DFT results

## reaction ring-C6* → chain-C6* on Si-terminated tetragonal MoSi2(112), chain-C6: a chain of bare carbon atoms, ring-C6: a ring of bare carbon atoms
rev-vdW-DF2 results
remark: the surface itself rearranges
C-C distance in the transition state (breaking bond): 2.25 Å
magnitude of the transition state's imaginary frequency (rigid slab): 269 cm-1
net Bader charge on the adsorbate in the transition state: -3.93 e
zero-point correction to the forward barrier: -0.07 eV

## the reaction CHCHCHCCCHO* → CHCCCHO* + C2H2* on Mo(110)
rev-vdW-DF2 results
C-C distance in the transition state (breaking bond): 1.92 Å
magnitude of the transition state's imaginary frequency (rigid slab): 226 cm-1
net Bader charge on the adsorbate in the transition state: -2.95 e
zero-point correction to the forward barrier: -0.09 eV

## the reaction CH2C(C)CHC* → CH2CCHC* + C* on Ru(0001) precovered with 9.8 O per nm², 1.02 nm² cell
rev-vdW-DF2 results
remark: the barrier may be too high, as the path starts above the reactants' lowest state
C-C distance in the transition state (breaking bond): 2.03 Å
magnitude of the transition state's imaginary frequency (rigid slab): 382 cm-1
net Bader charge on the adsorbate in the transition state: -0.78 e
zero-point correction to the forward barrier: -0.09 eV

## fragmentation of a C6 chain adsorbed on Ir(211) into 2 surface-bound CCC species, chain-C6: a chain of bare carbon atoms
rev-vdW-DF2 results
remark: a much lower path may exist
C-C distance in the transition state (breaking bond): 2.05 Å
magnitude of the transition state's imaginary frequency (rigid slab): 490 cm-1
net Bader charge on the adsorbate in the transition state: -1.41 e
zero-point correction to the forward barrier: -0.11 eV

## elementary step CHCHCHCC* + * → C2H2* + CHCC* on Si-terminated NbSi2(10-12)
rev-vdW-DF2 results
remark: the barrier may be far too high, as the path may not begin at the reactant's lowest pose
C-C distance in the transition state (breaking bond): 2.24 Å
magnitude of the transition state's imaginary frequency (rigid slab): 176 cm-1
net Bader charge on the adsorbate in the transition state: -3.68 e
zero-point correction to the forward barrier: -0.10 eV

## ring-opening step cyclo[CCCH(O)CHCHCH]* -> CHCHCHCCCHO* on the Rh(211) surface
rev-vdW-DF2 results
C-C distance in the transition state (breaking bond): 2.16 Å
magnitude of the transition state's imaginary frequency (rigid slab): 423 cm-1
net Bader charge on the adsorbate in the transition state: -0.80 e
zero-point correction to the forward barrier: -0.11 eV

## ring-opening step cyclo[C(O)CCCHCHCHCHCH]* -> CCCHCHCHCHCHCO* on the Cu(111) surface
rev-vdW-DF2 results
remark: a lower path, on which other bonds change too, may exist
C-C distance in the transition state (breaking bond): 2.12 Å
magnitude of the transition state's imaginary frequency (rigid slab): 408 cm-1
net Bader charge on the adsorbate in the transition state: -1.15 e
zero-point correction to the forward barrier: -0.07 eV

## CHCC(a) → CH(a) + C2(a), NiAl(110), Al/Ni termination
rev-vdW-DF2 results
C-C distance in the transition state (breaking bond): 1.95 Å
magnitude of the transition state's imaginary frequency (rigid slab): 352 cm-1
net Bader charge on the adsorbate in the transition state: -2.50 e
zero-point correction to the forward barrier: -0.06 eV